Calculated properties

Crystal	Case	Method	Remark	Core-level Mo 3d5/2 binding energy (from the Fermi level, calibrated to one measured line) [eV]	Core-level Mo 3d5/2 binding-energy shift (relative to the substrate's own line) [eV]
bare Mo(110) slab	surface Mo atom (bonded to 10 Mo, and to 2 C and Ru of the adsorbate; 0.1 Å below the adsorbate-free surface's top heavy atom) beside the adsorbed product of the step Ru(dmbd)(CO)3 → Ru(dmbd)(CO)2* + CO* (dmbd = 2,3-dimethylbutadiene), coverage 0.89 per nm²	PBEsol ΔSCF on r2SCAN+rVV10 geometries	its lab check passed, but had no case like this; the product may have lower forms	227.46	-0.44